formula, system, method, remark, result
diffusion of the Si self-interstitial along the coincidence interface of B20 CoSi(001) with Ta-terminated WC-type TaN(0001), "lattices matched 8:21 by surface cells, in-plane rotation 0°, TaN lattice strained to fit by -0.5% and -1.5%", r²SCAN, this method missed its lab check; an idealized interface; a path might leave an antisite behind; the host has moments that may be an artifact; not relaxed in its magnetic state; the interface was relaxed in a higher electronic state, migration barrier (along [100]) 2.06 eV; migration barrier (along [010]) 2.06 eV
bare Cu(111) surface, "iodoethane adsorbed, slab cell with a surface area of 0.88 nm²", optB88-vdW//r2SCAN+rVV10, not checked against measurements, molecular adsorption energy (negative if bound) -0.70 eV
"Sr–Cs pair (neutral atoms, isolated)", "lowest electronic state found, relative to the separated-atom limit", scalar-relativistic Hartree-Fock, not checked against measurements, interaction energy (2.4 Å apart) 5.543 eV; interaction energy (2.6 Å apart) 3.648 eV; interaction energy (2.8 Å apart) 2.526 eV; interaction energy (3 Å apart) 1.820 eV; interaction energy (3.25 Å apart) 1.250 eV; interaction energy (3.5 Å apart) 0.879 eV
O vacancy in amorphous In–Zn–O with a cation ratio In:Zn of 1:2, "number of atoms: 156, sample index: 2", DD-PBE0 + transition-state theory with r2SCAN prefactors, a learned potential made the glass; not checked against measurements; corrected for the glass's own relaxation, "log10 of the defect's diffusivity in cm²/s (charge +2, at 100 °C) -16.1; log10 of the defect's diffusivity in cm²/s (charge +2, at 200 °C) -12.8; log10 of the defect's diffusivity in cm²/s (charge +2, at 300 °C) -10.6; log10 of the defect's diffusivity in cm²/s (charge +2, at 400 °C) -9.2"